First-principles data

Task: estimate the RPBE//r2SCAN+rVV10 result for the reaction F(g) → F(surface) on F-covered Si(100) at 6.8 F atoms/nm², starting from the clean p(2×2) buckled-dimer surface (surface unit cell of 1.18 nm²) (remark: r2SCAN+rVV10 missed its lab check on metals).
Answer: mean reaction energy (from zero up to this coverage) -5.36 eV

Q: What does r2SCAN give for MgO (space group Fm-3m)?
A: The Bader charge of Mg (on the site beside 6 O) is 1.67 e and the Bader charge of O (on the site beside 6 Mg) is -1.67 e.

Task: estimate the RPBE//rev-vdW-DF2 result for the decomposition of chemisorbed or physisorbed CH₃CH₂CH₂CH to surface-bound CH₃CH₂CH₂C and H on Al/Ir-terminated IrAl(110).
Answer: activation barrier from the adsorbed reactant 0.59 eV

Q: What does HSE06 give for missing oxygen atom in amorphous In-Ga-Zn oxide with In, Ga and Zn in the atomic ratio 2:1:2 (161-atom supercell, sample 6) (remark: a learned potential made the glass; not checked against measurements; the RPA puts such levels lower in energy)?
A: The transition level below conduction band (+2/0, between each charge's most stable site) is -0.40 eV.

Task: estimate the r2SCAN+rVV10//rev-vdW-DF2 result for an adlayer of HfCp on Hf/N-terminated HfN(100) (1.03 nm² surface supercell) (remark: not checked against measurements).
Answer: mean formation energy per adsorbate (1.0 per nm², against Hf(s), CH4(g) and H2(g)) 5.63 eV

Q: What does scalar-relativistic r2SCAN give for a pair of neutral Al and Rb atoms in vacuum (lowest-energy electronic solution found, vs. two non-interacting atoms) (remark: not checked against measurements)?
A: The interaction energy (0.2 Å apart) is 9110.1 eV, the interaction energy (0.25 Å apart) is 5677.9 eV, the interaction energy (0.3 Å apart) is 3698.5 eV, the interaction energy (0.35 Å apart) is 2525.2 eV, the interaction energy (0.4 Å apart) is 1802.8 eV and the interaction energy (0.45 Å apart) is 1334.6 eV.

Task: estimate the detailed balance with unit sticking on optB88-vdW//rev-vdW-DF2 result for Al(CH3CH(CH2)CH3)2F adsorbed on Al-terminated Al3Ti(110) (remark: the same calculation in rev-vdW-DF2 missed its lab check on binding energies; some starts fell apart, so it may be short-lived).
Answer: log10 of the desorption rate constant in s⁻¹ (200 °C) 1.9, log10 of the desorption rate constant in s⁻¹ (300 °C) 4.8 and log10 of the desorption rate constant in s⁻¹ (400 °C) 6.8

Task: estimate the HSE06 at r2SCAN's lattice result for the N–Fe complex (Nᵢ–Fe_{Ga}) in α-gallium(III) nitride (charge -1, Cs symmetry, local vibrational mode: the 2nd highest of 3) (remark: may lie within the host's longitudinal optical band).
Answer: harmonic wavenumber 773 cm-1

Q: What does r2SCAN give for tantalum-doped monoclinic ZrO₂, S.G. P21/c, cation-site fractions 12.5% Ta and 3.12% compensating vacancies (0 GPa, Zr₂₇Ta₄O₆₄ quasirandom supercell, single configuration) (remark: not checked against measurements)?
A: The energy relative to the polar Pca21 phase is -52.2 meV per formula unit.

Q: What does ωB97X-D3(BJ) give for gaseous MgS⁻ (doublet, anion of: magnesium monosulfide)?
A: The Hirshfeld charge on the Mg atom is -0.10 e, the Hirshfeld charge on the S atom is -0.89 e, the Hirshfeld spin population on the Mg atom is 0.82 and the Hirshfeld spin population on the S atom is 0.18.

Q: What does r2SCAN+rVV10 give for the reaction O-H* + HfI4 → O-HfI3* + HI at a full inhibitor layer of bis(dimethylamino)dimethylsilane (bound by SiMe2(NMe2)2 + H* → SiC4H12N* + C2H7N; 1.7 per nm²) on amorphous HfO2 with 6.7 OH per nm² (1.19 nm² cell) (remark: an unconfirmed saddle; one patch of a glass that a learned potential made; other bonds change too)?
A: The Bader charge of the reacting H atom at the transition state is 0.19 e, the Bader charge of the reacting Hf atom at the transition state is 2.47 e and the Bader charge of the reacting I atom at the transition state is -0.26 e.

Task: estimate the HSE06 on r2SCAN+rVV10 geometries result for few-layer WS₂ (4 layers, stacking order AbA CaC AcA CbC) (bottom-up stacking notation, uppercase anions) (remark: not checked against measurements).
Answer: calculated band gap 1.74 eV

Q: What does vdW-DF2 give for N₂ on the TiN(111) surface with a full monolayer of O substituting for the next N layer (molecular adsorption, coverage 1.08 nm⁻²) (remark: not checked against measurements; an idealized termination)?
A: The adsorption energy (negative if bound) is -0.12 eV.

Q: What does PBEsol give for Si substituting for Co at the Σ9 (221)[1-10] symmetric tilt grain boundary in fluorite CoSi2 (0.79 at/nm² of solute) (remark: not checked against measurements)?
A: The segregation energy from the same sort of site in bulk CoSi2 (negative if bound) (most stable site) is -0.31 eV.

Q: What does ωB97M-V//ωB97X-D3(BJ) give for electron-impact cracking of ZrBr₂ gas to ZrBr⁺ + Br + 2e⁻ (remark: not checked against measurements)?
A: The thermochemical threshold energy at 0 K is 11.11 eV.

Q: What does r2SCAN+rVV10 give for Nb,N-codoped t-HfO₂ (P42/nmc) with 6.25% Nb on the cation sublattice and 3.12% N on the anion sublattice (0 GPa, Hf₃₀Nb₂O₆₂N₂ quasirandom supercell, single configuration)?
A: The effective coordination number of N is 2.5 and the mean bond length of N is 2.011 Å.

Q: What does scalar-relativistic Hartree-Fock give for a pair of neutral Xe and Re atoms in vacuum (lowest-energy electronic solution found, vs. two non-interacting atoms) (remark: not checked against measurements; lacks spin-orbit coupling, which matters here)?
A: The interaction energy (1.2 Å apart) is 149.6 eV, the interaction energy (1.3 Å apart) is 102.2 eV, the interaction energy (1.4 Å apart) is 70.17 eV, the interaction energy (1.5 Å apart) is 48.44 eV, the interaction energy (1.6 Å apart) is 33.95 eV and the interaction energy (1.8 Å apart) is 17.18 eV.

Task: estimate the transition-state theory on optB88-vdW//r2SCAN+rVV10 result for the reaction MoCl5 → MoCl4* + Cl* at a full inhibitor layer of 1,2,4-triazole (bound by triazole → C2H3N3*; 2.7 per nm²), less one molecule per cell, on bare (110) face of tungsten (A = 1.48 nm², P = 10 Pa) (remark: not checked against measurements; the product can fall back, so it assumes a further step that takes 1 s; with estimated vibrations).
Answer: log10 of the net rate per site in s⁻¹, ignoring competing reactions (250 °C) -0.9, log10 of the net rate per site in s⁻¹, ignoring competing reactions (400 °C) -0.5 and log10 of the net rate per site in s⁻¹, ignoring competing reactions (550 °C) -0.2

Task: estimate the r2SCAN+rVV10 result for SnBr4 adsorbed on hydroxylated α-Al2O3(0001), with 15.3 bridging OH per nm² (coverage 0.73 per nm², intact) (remark: a bond of the surface opens).
Answer: net Bader charge on the adsorbate -0.09 e and vacuum level shift on adsorption 1.20 eV

Q: What does r2SCAN give for an interstitial O₂ in amorphous InGaZnO_x (In:Ga:Zn = 2:1:1) (site: beside a void, species at charge 0: triplet O₂, metal bonds: Zn at 2.43 Å for one O, none for the other O) (remark: a learned potential made the glass; not checked against measurements, and a related check on crystals missed; one site in one model)?
A: The transition level below conduction band (0/-2) is 0.34 eV.

Task: estimate the r2SCAN+rVV10 result for ZrO₂ + 3.12 at.% Sr (cation basis), orthorhombic Pbca, antipolar, with 1.56% of O sites empty to balance the dopant charge (polar-phase (001) in-plane lattice, ε_∥ = 0%, this phase in its lowest-energy epitaxial orientation, single quasirandom Zr₃₁SrO₆₃ supercell).
Answer: effective coordination number of Sr 6.3, mean bond length of Sr 2.458 Å, effective coordination number of Zr 6.7, mean bond length of Zr 2.148 Å, effective coordination number of O 3.4 and mean bond length of O 2.149 Å

Q: What does ωB97M-V//ωB97X-D3(BJ) give for the post-reaction complex of the gas-phase protolysis HfF₄ + HI → HfF₃I + HF (multiplicity = 1) (remark: not checked against measurements)?
A: The enthalpy at 298 K relative to the separated reactants is 0.9 kJ/mol.

Task: estimate the PBEsol result for lanthanum-doped wurtzite GaN (8.33% of cation sites) ((0001) film, biaxial strain ε = -2%, one quasi-random cation arrangement in a Ga₄₄La₄N₄₈ cell) (remark: not checked against measurements).
Answer: lattice constant a 3.188 Å and lattice constant c 5.322 Å

Q: What does transition-state theory on optB88-vdW//r2SCAN+rVV10 give for HfCl4 adsorbed on a full inhibitor layer of butanethiol (bound by BuSH → C4H9S* + ½ H2; 6.1 per nm²) on bare Co(0001) (1.47 nm² cell, gas at 10 Pa) (remark: not checked against measurements; with estimated vibrations)?
A: The log10 of the equilibrium fractional coverage by the intact molecule, ignoring reactions (250 °C) is -9.6.